Computed values

Crystal & Space group & Method & low-frequency dielectric constant & observed \\
\hline
Cs$_{2}$MoO$_{2}$S$_{2}$ & #15 & r2SCAN+rVV10 & 6.0 & - \\
FrLaO2 & R3m & HSE06 & 23.3 & - \\
Sr$_{2}$ScSbO$_{6}$ & #14 & r2SCAN & 19.4 & Sr2ScSbO6 (tetragonal): static permittivity = 12.5 (at 1 MHz) \\
LiScTe2 & P-3m1 & r2SCAN+rVV10 & 20.1 & - \\
NaNdTi$_{2}$O$_{6}$ & #26 & r2SCAN & 75.4 & Na0.5Nd0.5TiO3 (alloy, perovskite, Pnma): static permittivity = 110 (ceramic, 298 K, at 2-3 GHz, nominal Na0.55Nd0.5TiO3 (excess Na), sintered at 1300 C, Hakki-Coleman dielectric resonator) \\
Rb$_{2}$HfAs$_{2}$ & #72 & r2SCAN+rVV10 & 10.4 & - \\
lead iodide & #11 & r2SCAN+rVV10 & 22.4 & PbI2 (P-3m1): static permittivity = 20.8 (at 0.5 to 1 MHz) \\
Ca$_{2}$GaGeN & #11 & r2SCAN & 21.9 & - \\
Cs2YAcS4 & P2/m & PBEsol & 13.6 & - \\
NaNbMoO$_{6}$ & #8 & r2SCAN & 22.6 & - \\
BiAsSe$_{3}$ & #160 & r2SCAN+rVV10 & 401.2 & - \\
LiCuMgS$_{2}$ & #156 & r2SCAN & 14.3 & - \\
Cs$_{2}$PoSe$_{2}$ & #71 & r2SCAN & 28.1 & - \\
Mg2ZnAsP & P2/m & r2SCAN & 27.9 & - \\
molybdenum trioxide & #159 & r2SCAN & 17.5 & MoO3 (phase not stated): static permittivity = 12 (77 K, at 10 kHz) \\
Sc$_{3}$Ga$_{3}$Al$_{2}$O$_{12}$ & #230 & r2SCAN & 19.4 & - \\
NbO$_{2}$I & #40 & r2SCAN+rVV10 & 14.1 & - \\
Ca3In2N4 & C2/m & r2SCAN & 22.2 & - \\
YBiSb$_{2}$O$_{8}$ & #5 & r2SCAN & 17.5 & - \\
Na3TlF6 & P-31c & r2SCAN & 5.6 & - \\
Pb2(C2O4)Cl2 & C2/m & r2SCAN & 31.6 & - \\
beryllium metaphosphate & #121 & r2SCAN+rVV10 & 3.6 & - \\
PbAl2O4 & Ama2 & r2SCAN & 15.1 & - \\
rubidium dibromoiodide & #11 & r2SCAN+rVV10 & 8.8 & - \\
ordered TlI$_{1.5}$Br$_{0.5}$ & #107 & r2SCAN & 21.7 & - \\
KLi6I7 & Cmc21 & r2SCAN+rVV10 & 4.9 & - \\
Y$_{2}$CS & #166 & r2SCAN & 57.7 & - \\
Ba2BiBrCl6 & Imm2 & r2SCAN+rVV10 & 30.8 & - \\
Na$_{4}$Ti$_{3}$OsO$_{12}$ & #7 & PBEsol & 92.4 & - \\
scheelite-type barium tungstate & - & r2SCAN & 8.7 & static permittivity = 8.1 (scheelite, ceramic, microwave frequency) \\
Cs$_{2}$LiSbS$_{4}$ & #121 & r2SCAN+rVV10 & 7.4 & - \\
ZrGeTe$_{4}$ & #36 & r2SCAN+rVV10 & 16.7 & - \\